{"compound": "TaNbP2", "space_group": "P3m1", "method": "SCAN", "remark": "doubtful", "density of states within about 0.2 eV of the Fermi energy [states/eV per atom]": 0.406}